Relaxed structures from a DFT study of the reaction HCOOH* → COOH* + H* on Mo(110) precovered with 1.8 CH2CHCHCH2 per nm²

They can include metastable forms and reference structures, such as a clean host or a free molecule. Learned potentials proposed many of the starting structures, and made any amorphous part.

A slab (C8H12Mo64), relaxed in rev-vdW-DF2 with the first 32 atoms held:
84
Lattice="10.9074 0 0 -3.6358 10.2836 0 0 0 22.5" pbc="T T F"
Mo 0 0 6
Mo 2.727 0 6
Mo 5.454 0 6
Mo 8.181 0 6
Mo -0.909 2.571 6
Mo 1.818 2.571 6
Mo 4.545 2.571 6
Mo 7.272 2.571 6
Mo -1.818 5.142 6
Mo 0.909 5.142 6
Mo 3.636 5.142 6
Mo 6.363 5.142 6
Mo -2.727 7.713 6
Mo 0 7.713 6
Mo 2.727 7.713 6
Mo 5.454 7.713 6
Mo 0.909 1.285 8.226
Mo 3.636 1.285 8.226
Mo 6.363 1.285 8.226
Mo 9.089 1.285 8.226
Mo 0 3.856 8.226
Mo 2.727 3.856 8.226
Mo 5.454 3.856 8.226
Mo 8.181 3.856 8.226
Mo -0.909 6.427 8.226
Mo 1.818 6.427 8.226
Mo 4.545 6.427 8.226
Mo 7.272 6.427 8.226
Mo -1.818 8.998 8.226
Mo 0.909 8.998 8.226
Mo 3.636 8.998 8.226
Mo 6.363 8.998 8.226
Mo 2.721 0 10.438
Mo 1.844 2.596 10.444
Mo 6.379 5.156 10.421
Mo 5.421 7.701 10.435
Mo 0.011 0.004 10.452
Mo 8.163 0.012 10.463
Mo -0.902 2.569 10.462
Mo 4.53 2.574 10.479
Mo 7.271 2.58 10.494
Mo -1.804 5.15 10.468
Mo 0.927 5.128 10.481
Mo 3.656 5.153 10.477
Mo -0.011 7.719 10.485
Mo 2.713 7.717 10.451
Mo 8.166 7.708 10.457
Mo 1.812 10.279 10.467
Mo 6.253 9.015 12.542
Mo 3.596 1.235 12.578
Mo 0.827 1.251 12.602
Mo 8.226 3.819 12.641
Mo -0.016 3.873 12.607
Mo -0.874 6.412 12.642
Mo 1.818 6.428 12.607
Mo 4.504 6.468 12.582
Mo 7.265 6.472 12.582
Mo 0.923 8.981 12.619
Mo 3.599 9.024 12.626
Mo 6.395 1.279 12.662
Mo 9.087 1.335 12.717
Mo 5.475 3.892 12.68
Mo -1.841 8.961 12.698
Mo 2.754 3.8 12.754
C -2.214 7.418 14.422
C 7.501 9.587 14.412
H 6.554 8.912 14.499
C -0.11 0.742 14.587
C 3.198 2.504 14.582
C 5.701 2.922 14.592
C 6.779 3.92 14.581
H 7.683 6.915 14.617
H 3.48 1.406 14.683
H 5.938 1.849 14.833
C 4.331 3.404 14.768
H 7.788 3.473 14.786
C -2.245 8.84 14.84
H 9.717 0.862 14.876
H -1.43 6.824 14.944
H 2.322 2.671 15.222
H 6.621 4.826 15.18
H 0.476 1.323 15.319
H 4.191 4.289 15.397
H -1.525 9.232 15.564
